First-principles data

Task: estimate the HSE06 result for the CdGeK2Se4 (100) surface (I-42m) (11.9 Å thick film).
Answer: electron affinity 3.33 eV